Calculated properties

compound; symmetry; functional; remark; highest optical phonon frequency at Γ [cm⁻¹]
Ti4CoGa3; P4/mmm; PBEsol; without LO-TO splitting; 281
Cu2InAlO4; P2/m; PBEsol; without LO-TO splitting; 702
BeCdHgTe3; Cm; PBEsol; without LO-TO splitting; 446
Ga7P2Bi4Sb; R3m; PET-OMAD-S (machine-learned potential); without LO-TO splitting; 338
ZrZnSnAl; Pmmm; PET-OMat-S (machine-learned potential); without LO-TO splitting; 283
YTa4Mn5; P4/mmm; PET-OMat-S (machine-learned potential); without LO-TO splitting; 286
Ta3TiO8; I-42m; SevenNet-l3i5 (machine-learned potential); without LO-TO splitting; 589
TiCu2Zn; P4/mmm; MACE-MPA-0 (machine-learned potential); "doubtful: it relaxed to a cell whose proportions differ from the given one's by over 8%; without LO-TO splitting"; 226
GaAl2Bi3; P3m1; PBEsol; without LO-TO splitting; 294
KGdSeS; P2/m; PBEsol; without LO-TO splitting; 236
In2AlP2As; Cm; MACE-MPA-0 (machine-learned potential); without LO-TO splitting; 409
ScInPbCl6; P312; WC; without LO-TO splitting; 279